perovskite GaYO3 (Pnma, orthorhombic), lanthanum substitutional on yttrium (La_Y), 1 in 8 by r2SCAN+rVV10 => calculated largest spacing between adjacent energy levels near the Fermi level 4.717 eV, calculated energy gap between occupied and unoccupied states 4.717 eV
Zn2MgSrF8 (Cmmm, orthorhombic) by HSE => calculated largest spacing between adjacent energy levels near the Fermi level 7.208 eV, calculated energy gap between occupied and unoccupied states 7.208 eV
La2TeH4 (R-3m, rhombohedral), neutral vacancy on the tellurium sublattice (V_Te), 49-atom cell by HSE => calculated largest spacing between adjacent energy levels near the Fermi level 1.749 eV, calculated energy gap between occupied and unoccupied states 0.756 eV
Cd6S5Se (C222, orthorhombic), neutral selenium on the sulfur site (Se_S) (site 2 of 3), 24-atom cell by GGA-PBEsol => calculated largest spacing between adjacent energy levels near the Fermi level 0.873 eV, calculated energy gap between occupied and unoccupied states 0.873 eV